crystal	space group	case	functional	remark	WF shift vs. the pristine surface [eV]
W	Im-3m, cubic	atomic Cl adsorbate on the (110)-oriented surface, unreconstructed, with the step along [1-11], on the vicinal (5 4 -1) surface with terraces 11.6 Å wide, one Cl per 8.2 Å of step, with Cl at the step, bonded to 2 W of the step's edge	GGA-PBEsol	converged only to about 0.04 eV	0.00
Cu	Fm-3m, cubic	atomic B adsorbate on the (111)-oriented surface, unreconstructed, with the B step (close-packed, with a triangular microfacet), on the vicinal (332) surface with terraces 11.7 Å wide, one B per 7.6 Å of step, with B in the terrace's middle, in an fcc hollow, bonded to 3 Cu of the terrace	GGA-PBEsol	converged only to about 0.04 eV	0.13
Ru	P63/mmc, hexagonal	solute element W at the (0001)-oriented free surface, unreconstructed, with the A step (close-packed, with a square microfacet), on the vicinal (01-19) surface with terraces 10.5 Å wide on average, between A and B steps in turn, one W per 8.1 Å of step, with W in place of a top-layer Ru atom at the step's foot	GGA-PBEsol	converged only to about 0.04 eV	0.01